Compound	Space group	Case	Theory	Bulk modulus B [GPa]	experiment
C₄MoNbTa₂	Cmm2	-	MACE-MPA-0 (machine-learned potential)	335	-
RuTa	P4/mmm	-	PET-OMat-S (machine-learned potential)	246	-
rock-salt TiN	Fm-3m	at 10 GPa	CHGNet 0.3.0 (machine-learned potential)	320	TiN (rock-salt, Fm-3m) at ambient pressure: bulk modulus = 318 GPa
Al₃CuNiPt	P3m1	-	MACE-MPA-0 (machine-learned potential)	159	-
Heusler Co₂SnTi	-	-	r²SCAN	172	-
Cu₂Ir	P3̄m1	-	PET-OMat-S (machine-learned potential)	202	-
Mn₃Ni₃Sn₂	Pm	-	MACE-MPA-0 (machine-learned potential)	105	-
CdHgZnS3	Imm2	-	Stillinger-Weber (force field)	72	-